Task: estimate the r²SCAN+rVV10 result for RhAu3Sn4 [P2/m].
Answer: solar absorptance α<sub>s</sub> (flat surface) 30 %, −Re(ε)/Im(ε) at a wavelength of 633 nm 0.55, reflectivity at 633 nm 69 %, visible light transmittance of a film 10 nm thick 21 %, variation of reflectance R with polarisation at 633 nm 19 points and avg. imaginary dielectric constant from band-to-band transitions (800–2500 nm) 41.1

Task: estimate the DFT-r2SCAN result for Li<sub>2</sub>Pd<sub>2</sub>Sn [R3m].
Answer: solar absorptance α<sub>s</sub> (flat surface) 34 %, −Re(ε)/Im(ε) at a wavelength of 633 nm 0.54, reflectivity at 633 nm 61 %, visible light transmittance of a film 10 nm thick 36 %, variation of reflectance R with polarisation at 633 nm 20 points and middle principal plasma frequency normalised by the highest 1